Simulation summary

Ta<sub>6</sub>W<sub>5</sub>Al [Immm] / SG4 (remark: doubtful: it includes the strain energy of another functional's geometry) / E<sub>f</sub>: -0.1 eV/atom
Fe<sub>3</sub>Pd<sub>4</sub>Ni<sub>2</sub> [C2/m] / r²SCAN / avg. distance from Pd to its 12 NNs: 2.661 Å
Zr3S [I-4], (110) surface, 15.2 Å film / r²SCAN / vacuum work function: 3.2 eV
MgPb<sub>3</sub>S<sub>2</sub>Se<sub>2</sub> [R3m], (11-20) face, film thickness 10.3 Å / HISS+SOC / ionisation energy: 5.1 eV
NdRuAsO [P4/nmm], (1 0 0) face, film thickness 4.0 Å / PBEsol / vacuum work function: 4.2 eV
Hf<sub>3</sub>Nb<sub>4</sub>C<sub>2</sub>N<sub>5</sub> [P1], Se<sub>N</sub> defect (site 3 of 5), site fraction 1/10 / r²SCAN (remark: doubtful: the cells may differ in a second way, such as a distortion that only some of them made, so their differences needn't come from the stated change) / density of states within about 0.4 eV of the Fermi energy: 0.293 states/eV per atom
InGaS2 [C2/c], (100) surface, 11.7 Å film / HSE06 / ionisation energy: 5.3 eV
W2Ir3RhAl2 [I4mm] / LDA / E<sub>f</sub>: -0.6 eV/atom
Hg<sub>3</sub>STe<sub>2</sub> [I-4m2], (1 0 0) face, film thickness 6.7 Å / r²SCAN / surface energy per unit area: 0.2 J/m2
Ir<sub>4</sub>Al<sub>2</sub>InSn<sub>3</sub> [Pm] / HSE06 / theoretical band-gap energy: 0.0 eV
CdZnS<sub>2</sub> [P-4m2], (1 0 0) face, film thickness 9.8 Å / Stillinger-Weber (force field) / surface energy per unit area: 1.0 J/m2
Pt<sub>5</sub>Zn<sub>2</sub>Al [Pbam], (1 0 0) face, film thickness 8.1 Å / r²SCAN / surface energy per unit area: 1.9 J/m2